Task: estimate the r²SCAN molecular dynamics result for one impact of a neutral 35 eV Ar atom on Cl-terminated Si(100)-(2×1) (one Cl per dimer atom) (incident along the normal, on a line that passes 1.91 Å from Si 1.2 Å below the top and 0.14 Å from Si 2.5 Å below the top, slab at 0 K, depths below the host's highest atom, negative above it) (remark: the slab is thin for this impact; one trajectory, not a mean).
Answer: depth of the projectile (at 31.4 fs) -0.66 Å, depth of the projectile (at 36.5 fs) -0.01 Å, depth of the projectile (at 48.7 fs) 1.24 Å, depth of the projectile (at 89.1 fs) 1.94 Å, depth of the projectile (at 254.7 fs) 3.21 Å and depth of the projectile (at 380.7 fs) 4.00 Å

Q: What does r²SCAN molecular dynamics give for one impact of a neutral 4 eV Xe atom on clean Pt(111) (θi = 45° from the normal, impact parameters b1 = 1.34 Å and b2 = 1.03 Å (both top-layer Pt), Ts = 0 K, depth = 0 at the topmost host atom, negative above) (remark: one trajectory, not a mean)?
A: The depth of the projectile (at 1.3 fs) is -4.39 Å, the depth of the projectile (at 27.2 fs) is -3.93 Å, the depth of the projectile (at 53.6 fs) is -3.47 Å, the depth of the projectile (at 80 fs) is -3.00 Å, the depth of the projectile (at 107 fs) is -2.55 Å and the depth of the projectile (at 136.1 fs) is -2.14 Å.

Q: What does r²SCAN molecular dynamics give for one impact of a neutral 15 eV He atom on clean W(100) (incident at 90° to the surface plane, undeflected path 1.29 Å from one W and 1.64 Å from a second, both in the topmost layer, target temperature 0 K, depth increasing inward from the highest host atom) (remark: one trajectory, not a mean)?
A: The depth of the projectile (at 17.3 fs) is 0.46 Å, the depth of the projectile (at 23.1 fs) is 0.46 Å, the depth of the projectile (at 32.9 fs) is 0.10 Å, the depth of the projectile (at 42 fs) is -0.58 Å, the depth of the projectile (at 51 fs) is -2.02 Å and the depth of the projectile (at 59.3 fs) is -3.55 Å.

Task: estimate the r²SCAN molecular dynamics result for one impact of a neutral 15 eV Ar atom on fluorinated m-HfO₂(-111) (18.3 F/nm²) (incident along the normal, aimed at a point 0.1 Å from the middle of the widest gap between the top atoms, on a line that passes 1.73 Å from F 1.0 Å above the top and 1.85 Å from F 0.3 Å above the top, slab at 0 K, depths below the host's highest atom, negative above it) (remark: one trajectory, not a mean).
Answer: depth of the projectile (at 1.3 fs) -3.92 Å, depth of the projectile (at 8.9 fs) -3.27 Å, depth of the projectile (at 16.6 fs) -2.62 Å, depth of the projectile (at 24.5 fs) -1.97 Å, depth of the projectile (at 33.5 fs) -1.35 Å and depth of the projectile (at 37.7 fs) -1.20 Å